{"formula": "Zr-Pt-Li-Zn compound Zr3Pt2LiZn3", "sg": "P-62m", "xc": "PET-OMAD-S (machine-learned potential)", "E_f [eV/atom]": -0.6}
{"formula": "Ca-Mg-Ag-Y compound CaMgAgY", "sg": "F-43m", "case": "uniaxially strained by +3.6% along [110], zero transverse strain", "xc": "PBEsol", "remark": "without LO-TO splitting", "ω_max(Γ) [1/cm]": 227}
{"formula": "yttrium silver selenide (YAgSe2)", "sg": "P-3m1", "xc": "WC", "CBM effective mass [m₀]": 0.56}
{"formula": "H4Lu2S2Sr", "sg": "I4/mmm", "case": "+1% strain applied along the [100] axis", "xc": "PBEsol", "remark": "without LO-TO splitting", "ω_max(Γ) [1/cm]": 1095}